Computed values

| formula | symmetry | theory | shear modulus μ [GPa] | modulus of elasticity [GPa] | transverse contraction ratio | mass per unit volume [g/cm³] | modulus of hydrostatic compression [GPa] | universal elastic anisotropy index | measured |
|---|---|---|---|---|---|---|---|---|---|
| AuLaBa₂O₆ | Fm3̄m, #225 | r2SCAN meta-GGA | 55.5 | 146 | 0.31 | 7.37 | 130 | 1.3 | - |
| Rb2Ga2Sb2O7 | P-3m1 | r2SCAN meta-GGA | 21.7 | 56.5 | 0.30 | 4.46 | 40.9 | 3.0 | - |
| ScRhP | Pnma | r2SCAN meta-GGA | 94.5 | 240 | 0.27 | 6.56 | 175 | 0.10 | - |
| PtS₂ | R3̄m, #166 | r2SCAN+rVV10 | 26.4 | 66.9 | 0.27 | 7.23 | 32.8 | 6.9 | PtS2 (P-3m1): density 7.66 g/cm³ (298 K) |
| Zn₂Cu₅Ni | P4/mmm, #123 | r2SCAN meta-GGA | 53.0 | 143 | 0.35 | 8.98 | 157 | 2.2 | - |
| Al₂SrS₄ | I422, #97 | r2SCAN meta-GGA | 25.4 | 62.8 | 0.24 | 2.71 | 38.1 | 0.67 | - |
| Cs₂Se₂O₅ | Cm, #8 | r2SCAN+rVV10 | 11.9 | 30.7 | 0.29 | 4.46 | 22.8 | 0.72 | - |
| Sr3LaPd8 | R3m | r2SCAN meta-GGA | 31.8 | 85.9 | 0.35 | 8.60 | 95.3 | 0.49 | - |
| Sn₃Sr₅F | I4/mcm, #140 | r2SCAN meta-GGA | 23.8 | 57.9 | 0.22 | 4.56 | 34.2 | 0.23 | - |
| TaMnCu₆S₈ | P4̄m2, #115 | r2SCAN meta-GGA | 25.4 | 63.7 | 0.25 | 4.49 | 43.2 | 0.49 | - |
| PtHfSi₂ | Cmcm, #63 | r2SCAN meta-GGA | 79.1 | 206 | 0.30 | 11.1 | 172 | 0.21 | - |
| IrNi₄Y₂Ge₃ | P4̄m2, #115 | r2SCAN meta-GGA | 42.6 | 117 | 0.37 | 8.67 | 146 | 0.45 | - |
| Sc4RuRh3 | Pmmm | r2SCAN meta-GGA | 68.5 | 179 | 0.30 | 7.44 | 152 | 0.21 | - |
| K2Ag2ZrSe4 | C222 | r2SCAN+rVV10 | 10.0 | 26.6 | 0.33 | 4.57 | 26.5 | 2.6 | - |
| RuSb | Pnma, #62 | r2SCAN meta-GGA | 59.8 | 159 | 0.33 | 10 | 155 | 1.6 | - |
| IrCo₃Ti₄ | R3̄m, #166 | r2SCAN meta-GGA | 90.5 | 233 | 0.29 | 8.43 | 181 | 0.01 | - |
| Ba2CuAu | R3m | r2SCAN+rVV10 | 8.0 | 21.1 | 0.33 | 5.96 | 18.8 | 2.8 | - |
| PtPd₄V₅ | P4/mmm, #123 | r2SCAN meta-GGA | 82.5 | 213 | 0.29 | 10.2 | 169 | 2.3 | - |
| C₄H₁₀BaN₈O₆ | P1̄, #2 | r2SCAN+rVV10 | 9.8 | 26.1 | 0.33 | 2.36 | 21.1 | 7.0 | - |
| CoFe₃Nb₂ | P6₃/mmc, #194 | r2SCAN meta-GGA | 80.2 | 206 | 0.28 | 8.40 | 159 | 0.11 | - |
| ZrBa₄As₄ | P4₂/nmc, #137 | r2SCAN+rVV10 | 16.6 | 43.8 | 0.32 | 4.93 | 39.7 | 0.50 | - |
| MgFe₄P₄O₁₆ | P1̄, #2 | r2SCAN+U | 21.3 | 55.3 | 0.30 | 3.08 | 33.9 | 2.7 | - |
| Ag5Al | C2/m | r2SCAN meta-GGA | 26.8 | 74.3 | 0.38 | 9.28 | 108 | 3.2 | - |
| GaVTi₆ | Amm2, #38 | r2SCAN meta-GGA | 33.8 | 91.9 | 0.36 | 5.04 | 110 | 2.3 | - |
| Al₃FeSc₃Si₂ | P6̄2m, #189 | r2SCAN meta-GGA | 86.9 | 205 | 0.18 | 3.64 | 108 | 0.19 | - |
| ZnCu₄Pd | C2/m, #12 | r2SCAN meta-GGA | 54.8 | 148 | 0.35 | 9.54 | 159 | 1.5 | - |
| Rh₂DySi₂ | I4/mmm, #139 | r2SCAN meta-GGA | 97.1 | 244 | 0.26 | 8.72 | 168 | 0.23 | - |
| AlZn₃Ag | Cm, #8 | r2SCAN meta-GGA | 27.4 | 74.9 | 0.37 | 7.25 | 93.0 | 0.61 | - |
| InBa₂SbO₆ | Fm3̄m, #225 | r2SCAN meta-GGA | 90.1 | 225 | 0.25 | 7.08 | 149 | 0.00 | InBa2SbO6 (tetragonal): density 7.33 g/cm³ |
| Sr4InGe3 | Pmm2 | r2SCAN meta-GGA | 29.0 | 69.7 | 0.20 | 4.62 | 38.9 | 0.13 | - |
| Al₃PdSr | I4mm, #107 | r2SCAN meta-GGA | 38.6 | 98.6 | 0.28 | 4.37 | 73.3 | 0.34 | - |
| Sc₂CaBaF₁₀ | I4/mmm, #139 | r2SCAN meta-GGA | 43.0 | 114 | 0.32 | 4.38 | 107 | 0.14 | - |